Calculated properties

When Cd substituting for In in Ba2InGa3Ge4 (space group P-4m2) (1 in 4) is calculated with HSE12s, the DOS near EF (about ±0.4 eV) is 0.273 states/eV per atom.
We ran HSE06 on U2Ir2Tl (space group P4/mbm) and found that its computed band gap Eg is 0.00 eV.
We ran PET-OMat-S (machine-learned potential) on the point defect H_i[0] in Hf6PtAl2 (space group No. 189) (27-atom cell, from the pure elements) and found that its defect formation enthalpy ΔHf is -0.65 eV.
When ZnV2O6 (space group No. 38) is calculated with PBEsol, the ΔEf is -2.11 eV atom⁻¹.
When a neutral C-on-N antisite in HgC4N2H4Br2 (space group C2/m) (26-atom cell, from the pure elements) is calculated with r2SCAN+D3(BJ), the defect formation enthalpy ΔHf is 1.77 eV.
When the (0001) surface of Fe3Si (space group P63/mmc) (4.1 Å film) is calculated with PBEsol+DMFT, the max. long-lived d moment (PM state) is 1.441 Bohr magnetons, the largest equal-time local magnetic moment of any d shell is 2.191 Bohr magnetons and the mass enhancement m*/m is 3.325.
When Mg2Cd3Se2Te3 (space group No. 22) is calculated with PBEsol, the average volume per atom is 31.4 A^3/atom.
We ran HSE06 on a (100) slab of TaNbSn (space group No. 107) (8.8 Å film) and found that its computed band gap Eg is 0.00 eV.